{"compound": "single V atom on freestanding InSe monolayer with one Se vacancy in the top Se layer", "method": "r2SCAN+rVV10", "remark": "this method missed its lab check", "depth of the deepest binding site below the free-atom energy (positive if bound) [eV]": 3.90, "relative energy of the permeation transition state (reference: isolated atom) [eV]": -2.22, "energy of the V atom at its global minimum site, bulk V as reference [eV]": 1.01, "transition-state energy of through-layer migration, bulk vanadium as reference [eV]": 2.69, "relative energy of the deepest site (zero: adatom on pristine sheet) [eV]": -2.44, "energy at the top of the pass-through path measured from the adatom state on the pristine monolayer [eV]": -0.76}
{"compound": "one zirconium atom on an unsupported 1H-MoS₂ monolayer with a pair of sulfur vacancies stacked directly above one another in the two faces", "method": "HSE06+rVV10 on r2SCAN+rVV10 geometries", "remark": "the same calculation in r2SCAN+rVV10 missed its lab check", "depth of the deepest binding site below the free-atom energy (positive if bound) [eV]": 6.86, "relative energy of the permeation transition state (reference: isolated atom) [eV]": -3.17, "relative energy of the deepest site (zero: adatom on pristine sheet) [eV]": -3.73, "energy at the top of the pass-through path measured from the adatom state on the pristine monolayer [eV]": -0.04}
{"compound": "single Ag atom on freestanding pristine monolayer GaSe", "method": "rev-vdW-DF2 on r2SCAN+rVV10 geometries", "remark": "the same calculation in r2SCAN+rVV10 missed its lab check", "depth of the deepest binding site below the free-atom energy (positive if bound) [eV]": 0.60, "relative energy of the permeation transition state (reference: isolated atom) [eV]": 0.76}
{"compound": "one scandium atom on a free-standing, defect-free hexagonal BN monolayer", "method": "RPBE on r2SCAN+rVV10 geometries", "remark": "the same calculation in r2SCAN+rVV10 missed its lab check", "depth of the deepest binding site below the free-atom energy (positive if bound) [eV]": -0.06, "relative energy of the permeation transition state (reference: isolated atom) [eV]": 4.64}
{"compound": "lone Ru atom on a substrate-free pristine 1H-WS₂ single layer", "method": "r2SCAN+rVV10", "remark": "this method missed its lab check", "depth of the deepest binding site below the free-atom energy (positive if bound) [eV]": 2.53, "relative energy of the permeation transition state (reference: isolated atom) [eV]": 1.57, "energy of the Ru atom at its global minimum site, bulk Ru as reference [eV]": 4.14, "transition-state energy of through-layer migration, bulk ruthenium as reference [eV]": 8.24}
{"compound": "Si/h-BN (one atom on a pristine free-standing monolayer)", "method": "HSE06-D3(BJ) on r2SCAN+rVV10 geometries", "remark": "barely checked against measurements", "energy released on binding the free atom at its most stable site [eV]": 0.78}
{"compound": "Al", "space_group": "Fm-3m", "system": "Si-H pair (Si on Al's site and interstitial H), 108-site supercell", "method": "RPBE on rescaled r2SCAN geometries", "remark": "not checked against measurements; takes r2SCAN's k-mesh correction, which is too large for this functional", "binding energy E_b in the most energetically favorable arrangement identified (positive values indicate attraction) [eV]": 0.003}
{"compound": "one Co atom on free-standing pristine monolayer h-BN, at 4% biaxial tension", "method": "HSE06+rVV10 on r2SCAN+rVV10 geometries", "remark": "the same calculation in r2SCAN+rVV10 missed its lab check", "depth of the deepest binding site below the free-atom energy (positive if bound) [eV]": 0.39, "relative energy of the permeation transition state (reference: isolated atom) [eV]": 3.81}
{"compound": "Pd adatom on a free-standing 1T-SnS₂ monolayer with a nearest-neighbour S divacancy across the layer, one vacancy in the top and one in the bottom face", "method": "rev-vdW-DF2 on r2SCAN+rVV10 geometries", "remark": "the same calculation in r2SCAN+rVV10 missed its lab check", "depth of the deepest binding site below the free-atom energy (positive if bound) [eV]": 4.29, "relative energy of the permeation transition state (reference: isolated atom) [eV]": -2.87, "relative energy of the deepest site (zero: adatom on pristine sheet) [eV]": -0.96, "energy at the top of the pass-through path measured from the adatom state on the pristine monolayer [eV]": 0.46}
{"compound": "lone Re atom on substrate-free pristine single-layer graphene", "method": "rev-vdW-DF2 on r2SCAN+rVV10 geometries", "remark": "the same calculation in r2SCAN+rVV10 missed its lab check; a second code binds it more weakly", "depth of the deepest binding site below the free-atom energy (positive if bound) [eV]": 0.05, "relative energy of the permeation transition state (reference: isolated atom) [eV]": 5.11}
{"compound": "lone lead adatom on suspended monolayer 1H-MoSe₂ with one Mo vacancy and its entire first Se coordination shell of six atoms also vacant", "method": "HSE06+rVV10 on r2SCAN+rVV10 geometries", "remark": "the same calculation in r2SCAN+rVV10 missed its lab check; the empty opening is metastable", "depth of the deepest binding site below the free-atom energy (positive if bound) [eV]": 6.31}
{"compound": "one Mn atom adsorbed on 4% biaxially tensile-strained free-standing pristine graphene", "method": "RPBE on r2SCAN+rVV10 geometries", "remark": "the same calculation in r2SCAN+rVV10 missed its lab check; may not be converged", "depth of the deepest binding site below the free-atom energy (positive if bound) [eV]": 0.06, "relative energy of the permeation transition state (reference: isolated atom) [eV]": 5.79}